DFT results

trigonal Cr$_{4}$ZrSe$_{8}$ (P$\bar{3}$m1), biaxially strained by +0.75% in the (0001) plane by r²SCAN -> density of states within about 0.4 eV of the Fermi level 0.300 states/eV per atom, spin polarisation near the Fermi level 56.26 %, largest spin moment on one atom 2.819 μB
tetragonal HfTaNb$_{2}$Ni$_{4}$Si$_{8}$ (I4mm), antiferromagnetic order between adjacent (101) planes by r²SCAN -> density of states within about 0.4 eV of the Fermi level 0.544 states/eV per atom, largest spin moment on one atom 0.147 μB